DFT results

WMoO$_4$ (Cm), external pressure of 2 GPa by PBE+D3(BJ) -> directionally averaged hole effective mass (harmonic mean) 0.449 mₑ
Ag$_3$Sb (P$\bar{6}$m2) by PBEsol -> electronic DOS in a window of about ±0.2 eV centered on the Fermi energy 0.342 states/eV per atom, average band velocity magnitude at E$_F$ 9.815 10⁵ m/s, structural energy difference relative to the Pmmn form 122.7 meV per atom